Calculations on an O atom (bonded to 2 In and 2 Ga; 3.24 Å from the defect) at an O vacancy (charge +2; the missing O was bonded to 3 In; nearest metals In at 2.2 Å, In at 2.3 Å, In at 2.4 Å, Zn at 2.8 Å and Ga at 3.4 Å) in amorphous InGaZnO4 (cooled at 3 K/ps) with HSE06 on r2SCAN geometries (remark: such values missed their lab check; a learned potential made the glass; includes a lasting rearrangement of the glass) yield a C_Q(¹⁷O) of -2.00 MHz.

Calculations on an O atom (bonded to 2 In and 1 Ga; 3.56 Å from the defect) at an O vacancy (charge 0; the missing O was bonded to 4 In; nearest metals In at 1.7 Å, In at 2.1 Å, In at 2.2 Å, In at 2.4 Å and Ga at 3.4 Å) in a-InGaZnO (In:Ga:Zn = 3:1:2) with LAK on r2SCAN geometries (remark: such values missed their lab check; a learned potential made the glass; includes a lasting rearrangement of the glass) yield a C_Q(¹⁷O) of 4.65 MHz.

With DFT-r2SCAN, we obtain for an O atom (bonded to 2 In and 1 Zn; 3.52 Å from the defect) at an O vacancy (charge 0; the missing O was bonded to 3 In and 1 Zn; nearest metals In at 1.8 Å, In at 2.0 Å, Zn at 2.1 Å, In at 2.6 Å and Ga at 3.3 Å) in a-InGaZnO (In:Ga:Zn = 2:1:1) (remark: such values missed their lab check; a learned potential made the glass) a C_Q(¹⁷O) of 4.60 MHz and a η (EFG) of 0.58.

With HSE06 on r2SCAN geometries, we obtain for an O atom (bonded to 1 Ga and 3 Zn; 2.86 Å from the defect) at an O vacancy (charge 0; the missing O was bonded to 1 Ga and 2 Zn; nearest metals Ga at 1.5 Å, Zn at 1.6 Å, Zn at 2.0 Å, Ga at 3.1 Å and Zn at 3.6 Å) in amorphous oxide of Ga and Zn in the atomic ratio 1:2 (remark: such values missed their lab check; a learned potential made the glass) a C_Q(¹⁷O) of -2.32 MHz.

With HSE06 on r2SCAN geometries, we obtain for an O atom (of a hydroxyl; neighbours Zn at 2.03 Å (which has 4 O), In at 2.16 Å (5 O), In at 2.41 Å (6 O); H at 1.019 Å; 1.02 Å from the defect) at interstitial H (charge +1; as a hydroxyl; nearest metals Zn at 2.4 Å, Zn at 2.4 Å, In at 2.7 Å, In at 2.8 Å and In at 2.8 Å) in a-InGaZnO (In:Ga:Zn = 2:1:3) (remark: such values missed their lab check; a learned potential made the glass) a C_Q(¹⁷O) of 4.20 MHz and a η (EFG) of 0.64.

Calculations on an O atom (bonded to 4 In; 3.10 Å from the defect) at interstitial H (charge -1; as H on metal; nearest metals Zn at 1.6 Å, In at 2.1 Å, In at 2.9 Å, In at 3.0 Å and In at 3.1 Å) in amorphous In-Ga-Zn oxide (In:Ga:Zn = 4:2:3) with DFT-r2SCAN (remark: such values missed their lab check; a learned potential made the glass; usually not the lowest form at this charge) yield a C_Q(¹⁷O) of -3.21 MHz and a η (EFG) of 0.28.

With LAK on r2SCAN geometries, we obtain for an O atom (bonded to 2 In and 2 Zn; 2.11 Å from the defect) at an O vacancy holding two H (charge +2; as one H on metal and a hydroxyl; the missing O was bonded to 1 In and 3 Zn; nearest metals Zn at 2.0 Å, Zn at 2.3 Å, Zn at 2.4 Å, In at 2.4 Å and Zn at 3.2 Å) in amorphous oxide of In and Zn in the atomic ratio 1:3 (remark: such values missed their lab check; a learned potential made the glass) a C_Q(¹⁷O) of -1.14 MHz.

Calculations on an O atom (bonded to 3 Ga at 1.84 to 2.03 Å) (the higher in coupling of 2 such) in amorphous Ga<sub>2</sub>O<sub>3</sub> (a-Ga<sub>2</sub>O<sub>3</sub>) (defect-free, melt-quenched sample 1) with DFT-r2SCAN (remark: such values missed their lab check; a learned potential made the glass) yield a C_Q(¹⁷O) of 6.55 MHz and a η (EFG) of 0.30.